{"compound": "thermal atomic layer deposition of NiSi on the Ni/Si-terminated NiSi(010) surface (axes b < a < c) using Ni(CH2CHCH2)2 followed by SiH3Cl", "system": "doses: 10 Pa for 2 s then 100 Pa for 10 s, with 5 s purges", "method": "a mean-field microkinetic model on rev-vdW-DF2 (worse than guessing on published processes)", "remark": "this model missed its lab check; growth from the precursor alone may be false; the precursor already loosens a ligand as it lands; the model has no sink for the precursor's carbon, so any that stays limits growth; some by-products' volatility is assumed; saturation is unsure, as dense layers rebuild the surface; by-products leave only because the model's crowding weakens their binding; unlimited, CVD-like growth from an endless supply of gas, off the film's composition, with solid C favoured", "net Ni growth per cycle (300 °C) [atoms/nm²]": 140, "net Si growth per cycle (300 °C) [atoms/nm²]": 270, "net Ni growth per cycle (400 °C) [atoms/nm²]": 12000, "net Si growth per cycle (400 °C) [atoms/nm²]": 24000}
{"compound": "Ni grown by thermal ALD on Ni(111) from Ni(dmap)2/HCOOH", "system": "doses: 10 Pa for 2 s then 100 Pa for 10 s, with 5 s purges, dmap: 1-dimethylamino-2-propoxide", "method": "a mean-field microkinetic model on rev-vdW-DF2 (worse than guessing on published processes)", "remark": "this model missed its lab check; may miss an oxide, with no Hubbard U; the model has no sink for the precursor's carbon, so any that stays limits growth; self-limited growth, with solid C favoured", "net Ni growth per cycle (300 °C) [atoms/nm²]": 19}